Calculated properties

- intermetallic BaLa (P4/nmm, tetragonal): r²SCAN electric field gradient Vzz at Ba -3.09 ×10²¹ V/m², unsigned quadrupole coupling constant (QCC) of Ba 17.6 MHz, highest-frequency Ba NQR line 8.80 MHz, electric field gradient Vzz at La 5.83 ×10²¹ V/m², unsigned quadrupole coupling constant (QCC) of La 29.0 MHz, highest-frequency La NQR line 6.22 MHz
- intermetallic LaMgPt (Pnma, orthorhombic): r²SCAN electric field gradient Vzz at Pt -23.7 ×10²¹ V/m², EFG asymmetry parameter η at the Pt site 0.88
- yttrium zirconium indium oxide Y2ZrInO (P4/mmm, tetragonal): r²SCAN electric field gradient Vzz at Y 2.67 ×10²¹ V/m², EFG asymmetry parameter η at the Y site 0.86
- ZrNbAu (P4/nmm): r²SCAN electric field gradient Vzz at Au -16.6 ×10²¹ V/m², EFG asymmetry parameter η at the Au site 0.00, unsigned quadrupole coupling constant (QCC) of Au 219 MHz, highest-frequency Au NQR line 110 MHz